Calculated properties

| compound | symmetry | case | theory | result |
|---|---|---|---|---|
| Ge₂SSe₂Te | P3m1 | - | PBEsol+SOC | density of states within about 0.2 eV of the Fermi energy 0.418 states/eV per atom |
| Zr3PdZn2 | P4/mmm | - | HSE06 | density of states within about 0.2 eV of the Fermi energy 0.717 states/eV per atom |
| YNi4Ga | Cmmm | - | r²SCAN | density of states within about 0.2 eV of the Fermi energy 0.540 states/eV per atom; directionally averaged resistivity–mean free path product 14.46 10⁻¹⁶ Ω m² |
| PdAuAgIn | I4̄m2 | biaxially strained by -3.6% in the (100) plane | HSE06 | density of states within about 0.2 eV of the Fermi energy 0.279 states/eV per atom; average electron speed at the Fermi level 12.79 10⁵ m/s; strain energy Es 19.77 meV/atom; mean in-plane stress (negative in compression) -5.902 GPa |
| Ti₃RhCo₂ | P4/mmm | - | LDA | density of states within about 0.2 eV of the Fermi energy 1.221 states/eV per atom; maximum local spin moment 0.000 Bohr magnetons |
| Sr3CaGa2 | P4/mmm | - | LDA | density of states within about 0.2 eV of the Fermi energy 0.800 states/eV per atom |
| Ti4IrPt | P4/mmm | - | GGA-PBEsol | density of states within about 0.2 eV of the Fermi energy 0.534 states/eV per atom; GH 85.97 GPa; isotropic Young's modulus in the Voigt–Reuss–Hill (VRH) scheme 223.5 GPa; elastic stiffness coefficient c11 277.4 GPa; elastic stiffness coefficient c12 146.4 GPa; elastic stiffness coefficient c13 147.2 GPa |
| Sc₃Se | Cmcm | - | WC | density of states within about 0.2 eV of the Fermi energy 1.074 states/eV per atom |
| B2 AuMg | - | - | OFR2 | density of states within about 0.2 eV of the Fermi energy 0.279 states/eV per atom; average electron speed at the Fermi level 13.44 10⁵ m/s |
| PdCoO₂ delafossite | - | - | r2SCAN+SOC | density of states within about 0.2 eV of the Fermi energy 0.123 states/eV per atom |
| Ga₅N₄As | Imm2 | keeping the Al₅N₄As lattice | r2SCAN+rVV10 | density of states within about 0.2 eV of the Fermi energy 0.081 states/eV per atom |
| Ba₃SrN₄I₂ | P1 | - | rev-vdW-DF2 | density of states within about 0.2 eV of the Fermi energy 0.486 states/eV per atom |